DFT results

1. Hf2S3 (Fddd), (001) surface, slab: large: the study of adsorption in BEEF-vdW (on RPBE's structures) BEEF-vdW ensemble spread of the H* binding energy 0.18 eV